First-principles data

| Compound | Space group | Method | Result |
|---|---|---|---|
| Na4VO4 | P-1 | r2SCAN+U | nearest neighbours (V–O) 1.78 Å; nearest neighbours (Na–O) 2.28 Å |
| Hf<sub>3</sub>Zr<sub>3</sub>RhSb<sub>2</sub> | P-62m | r2SCAN | bulk modulus 129 GPa |
| ScRh2Si | I4/mmm | r2SCAN | states at the Fermi level per eV per atom of its element (Sc 3d) 0.21; states at the Fermi level per eV per atom of its element (Rh 4d) 0.27; states at the Fermi level per eV per atom of its element (Si 3p) 0.22 |
| Ca<sub>3</sub>H<sub>5</sub>Cl | Cmcm | r2SCAN | electron mass (along a) 0.91 m_e; electron mass (along b) 1.2 m_e; electron mass (along c) 1.2 m_e |
| K3Na3N2O8 | Pbcn | HSE06 | calculated least direct gap 6.24 eV; calculated band gap with spin-orbit coupling 6.24 eV |
| Hf3Fe2Ga6 | Pmmn | r2SCAN | formation energy -0.44 eV per atom |
| ScRh<sub>6</sub>Si<sub>4</sub> | P-6m2 | r2SCAN | field gradient Vzz (Sc) -2.11 ×10²¹ V/m²; field gradient's asymmetry (Sc) 0.00; quadrupole coupling size (Sc) 11.2 MHz; highest NQR line (Sc) 2.41 MHz |
| K<sub>2</sub>Zn<sub>2</sub>CrSe<sub>4</sub> | C2/m | r2SCAN+rVV10 | volume 24.4 Å³ per atom |